When the reaction O-H* + Ge2H6 → O-GeH2(GeH3)* + H2 on dried amorphous SiO2, with strained, exposed Si and 1.4 free OH per nm² (1.45 nm² cell) is calculated with rev-vdW-DF2//r2SCAN+rVV10 (remark: not checked against measurements; one patch of a glass that a learned potential made; the slab has a lower form), the reaction energy (from the separated reactants to the adsorbed products) is -0.53 eV, the reaction energy (from the separated reactants to the separated products) is -0.46 eV and the desorption energy of the gaseous product is 0.06 eV.
When one He atom in hydrogen-free silicon oxycarbide glass with 9 atomic percent carbon (simulated as Si42C10O64) (single-cell bottleneck in a ring containing 10 silicon, 1 carbon and 9 oxygen atoms, center-to-nearest-atom distance 2.34 Å in the pristine glass, closest approach 2.38 Å between He and O) is calculated with transition-state theory on r2SCAN+rVV10 (remark: not checked against measurements; the glass is a bond-switching model; uncertain by an order of magnitude or more; a real film may be far more permeable), the log10 of the permeability in mol/(m s Pa) (that cell's, dilute gas, 25 °C) is -15.2, the log10 of the permeability in mol/(m s Pa) (that cell's, dilute gas, 200 °C) is -14.3, the log10 of the permeability in mol/(m s Pa) (that cell's, dilute gas, 400 °C) is -13.9 and the log10 of the permeability in mol/(m s Pa) (that cell's, dilute gas, 900 °C) is -13.4.
We ran PBE0-D3(BJ)//ωB97X-D3(BJ) on the gas-phase ion-pair formation e⁻ + AlH(OiPr) → AlH⁻ + OiPr⁺ (rearranged) + e⁻ (remark: not checked against measurements) and found that its thermochemical threshold energy at 0 K is 8.79 eV.
We ran RPBE//rev-vdW-DF2 on SiCl(CH3)2 adsorbed on Ir(111) (remark: the same calculation in rev-vdW-DF2 missed its lab check) and found that its formation energy (against CH4(g), SiH4(g), HCl(g) and H2(g)) is -0.85 eV.
When the gas-phase dissociative ionization e⁻ + Ti(NH2)2(NMe2)2 → Ti(NH2)(NMe2)2 + NH2⁺ + 2 e⁻ is calculated with PBE0-D3(BJ)//ωB97X-D3(BJ) (remark: not checked against measurements), the thermochemical threshold energy at 0 K is 14.73 eV.
When an N atom (bonded to 2 C and Si, and to Co of the surface) of intact adsorbed SiMe3(NMe2) on pristine cobalt (0001) substrate (surface concentration Γ = 1.19 nm⁻²) is calculated with RPBE ΔSCF on r2SCAN+rVV10 geometries (remark: not checked against measurements), the core-level N 1s binding-energy shift (relative to N bonded to 2 C and Si in gaseous SiMe3(NMe2), after adding the adsorbate-free surface's work function) is 0.27 eV.
When gaseous IrClBr⁻ (triplet, anion of: bromochloroiridium) is calculated with ωB97M-V//ωB97X-D3(BJ) (remark: the singlet is spin-contaminated, so the true gap is probably about twice this), the electronic energy of the singlet relative to the triplet is 0.40 eV.
When Cl at the Σ5 (210)[001] symmetric tilt grain boundary in fcc Rh (one solute atom per 0.81 nm²) is calculated with r2SCAN (remark: not checked against measurements; the host has moments that may be an artifact), the free-surface segregation energy from a substitutional site in bulk Rh (negative if bound) (solute left where the cleavage finds it) is -5.03 eV.
We ran DD-RSH-CAM on S on F's site in α-AlF3 (space group R-3c) (remark: this method missed its lab check on levels) and found that its emission width at 300 K (hole capture at charge -1) is 0.84 eV.
We ran LDA on polar orthorhombic (Pca21) Hf0.5Zr0.5O2 with Zn on 6.25% of the cation sites and compensating vacancies on 3.12% of the O sites (zero pressure, single Hf15Zr15Zn2O62 SQS realization, uniform (no nucleation or domain walls) switching through the tetragonal phase) (remark: the same calculation in r2SCAN+rVV10 missed its lab check; real films switch at far lower fields) and found that its intrinsic coercive field from the path's steepest slope (forward) is 9.4 MV/cm and its intrinsic coercive field from the path's steepest slope (backward) is 7.1 MV/cm.
We ran scalar-relativistic r2SCAN on a single gas-phase pair of neutral Zr and La atoms (lowest-lying electronic state obtained) and found that its energy of the next electron configuration found above the lowest (2 Å apart) is 0.45 eV, its energy of the next electron configuration found above the lowest (2.2 Å apart) is 0.04 eV and its energy of the next electron configuration found above the lowest (2.4 Å apart) is 0.11 eV.
When a surface Al atom (bonded to 4 O, and to Si of the adsorbate; 1.6 Å below the adsorbate-free surface's top heavy atom) beside reacted SiCl2 (turned into Cl2HOSi (with OH from the slab, on Al)) on amorphous Al2O3 surface at a coverage of 7.2 OH per nm² (surface concentration Γ = 0.90 nm⁻²) is calculated with r2SCAN on r2SCAN+rVV10 geometries (remark: one small patch, and a learned potential made the glass; the surface is metastable, as it has a lower form; other products may be lower), the Bader charge of Al (ground state) is 2.40 e and the Bader charge of Al (with the core hole, counting its charge) is 2.25 e.